Computed values

| Crystal | Space group | Case | Theory | Remark | Result |
|---|---|---|---|---|---|
| TiSi₂(010) (Cmcm) on an AlF₃(011̄2) (R3̄c) substrate | - | - | r2SCAN+rVV10 | - | shortest film–substrate distance 2.05 Å; interface dipole Δ -1.22 eV |
| NbB₂(0001) (P6/mmm) on a SiC(111)B (F4̄3m) substrate, coincidence cell 2 | - | - | r2SCAN+rVV10 | - | shortest film–substrate distance 2.36 Å; interface dipole Δ -0.647 eV |
| Er(0001) (P6₃/mmc) on a TlBiTe₂(0001) (R3̄m) substrate | - | - | r2SCAN+rVV10 | this method failed a lab check: work of separation | work of separation (WoS) 1.83 J/m^2 |
| ScS(100) (Fm3̄m) on a CdS(101̄0) (P6₃mc) substrate | - | - | r2SCAN+rVV10 with HSE06 band edges | this method failed a lab check: a barrier's change between two metals on one substrate | electron barrier height -0.163 eV; hole barrier height 2.35 eV |
| PtSi(100) (Pnma) on a Cu₂CdGeTe₄(001) (I4̄2m) substrate | - | - | r2SCAN+rVV10 with HSE06 band edges | this method failed a lab check: a barrier's change between two metals on one substrate | electron barrier height 0.296 eV; hole barrier height 0.229 eV |
| I-42d ZnSiAs2(110) on I-42d CuInS2(110) | - | - | r2SCAN+rVV10 | - | work of separation (WoS) 1.55 J/m^2; shortest film–substrate distance 2.21 Å; interface dipole Δ 0.0504 eV |
| Mo0.5W0.5Te2 on PtSSe | - | - | r2SCAN+rVV10 | - | interlayer binding energy per unit area 15.8 meV/Å²; interlayer distance d 3.69 Å; interface dipole Δ -0.0592 eV |
| BaZrN₂(001) (P4/nmm) on a Cu₂CdGeSe₄(001) (I4̄2m) substrate | - | - | r2SCAN+rVV10 | - | work of separation (WoS) 1.10 J/m^2; shortest film–substrate distance 1.90 Å; interface dipole Δ -2.24 eV |
| PtTl₂ | I4/mcm, tetragonal | - | r2SCAN | - | E_f -0.10 eV per atom |
| Fe(110) on top of MoN(101̄1) (δ-MoN structure) | - | - | r2SCAN+rVV10 | - | interfacial cleavage energy 3.96 J/m^2; min(W_sep, 2γ_metal) 3.96 J/m^2; contact angle 66.8 degrees; equilibrium interfacial distance d0 1.75 Å |
| Ru₂Si(001) (Pnma) on a Ru(101̄0) (P6₃/mmc) substrate | - | - | r2SCAN+rVV10 | - | work of separation (WoS) 4.61 J/m^2; shortest film–substrate distance 2.32 Å; contact potential difference (CPD) -0.126 eV |
| Ho(101̄0) (P6₃/mmc) on an Y₂SiO₅(201̄) (C2/c) substrate | - | - | r2SCAN+rVV10 | - | shortest film–substrate distance 2.15 Å; interface dipole Δ 1.30 eV |
| Ge₄As₂Te₇(0001) (R3̄m) on an YOF(0001) (R3̄m) substrate | - | - | r2SCAN+rVV10 | - | work of separation (WoS) 0.246 J/m^2; shortest film–substrate distance 3.06 Å; interface dipole Δ 0.136 eV |
| R-3c AlF3(01-12) on Fm-3m PbSe(100) | - | - | r2SCAN+rVV10 with HSE06 band edges | - | hole barrier from AlF₃ into PbSe -9.18 eV; electron barrier from PbSe into AlF₃ 1.26 eV |
| FeCo₃Al₂ | P3̄m1, trigonal | - | r2SCAN | - | magnetization M 0.85 μB/atom |
| R-3c Fe2O3(0001) on R-3c Ga2O3(0001) | - | - | r2SCAN+rVV10 | - | work of separation (WoS) 2.90 J/m^2; shortest film–substrate distance 2.10 Å; interface dipole Δ -1.21 eV |
| LaRh(010) (Cmcm) on a Cu(111) (Fm3̄m) substrate, coincidence cell 4 | - | - | r2SCAN+rVV10 | - | work of separation (WoS) 2.22 J/m^2; shortest film–substrate distance 2.66 Å; contact potential difference (CPD) -2.11 eV |
| Pd(001) on top of WO₃(010) (monoclinic tungsten trioxide structure) | - | - | r2SCAN+rVV10 | this method failed a lab check: a work of adhesion's change between two substrates | interfacial cleavage energy 0.740 J/m^2; min(W_sep, 2γ_metal) 0.739 J/m^2; contact angle 130 degrees |
| SrS(100) (Fm3̄m) on a NbRuSb(110) (F4̄3m) substrate, coincidence cell 2 | - | - | r2SCAN+rVV10 | - | work of separation (WoS) 0.922 J/m^2; shortest film–substrate distance 2.66 Å; interface dipole Δ -1.52 eV |
| Cu₂ZnGeS₄(001) (I4̄2m) on a KBr(100) (Fm3̄m) substrate | - | - | r2SCAN+rVV10 with HSE06 band edges | - | hole barrier from Cu₂ZnGeS₄ into KBr 2.00 eV; electron barrier from KBr into Cu₂ZnGeS₄ -1.86 eV |
| Fm-3m Ag(100) on Fm-3m BaO(100), fit 2 | - | - | r2SCAN+rVV10 with HSE06 band edges | this method failed a lab check: a barrier's change between two metals on one substrate | electron barrier height 1.22 eV; hole barrier height 2.01 eV |
| Cr(100) (Im3̄m) on an YSe(100) (Fm3̄m) substrate | - | - | r2SCAN+rVV10 | - | work of separation (WoS) 1.43 J/m^2; shortest film–substrate distance 2.95 Å; contact potential difference (CPD) 1.18 eV |
| TiTe₂(0001) (P3̄m1) on a KCl(100) (Fm3̄m) substrate | - | - | r2SCAN+rVV10 | this method failed a lab check: work of separation | work of separation (WoS) 0.227 J/m^2 |
| Cd2GeSiAs4 | I-4 | (114) surface | r2SCAN+rVV10 | - | surface energy 0.83 J/m^2 |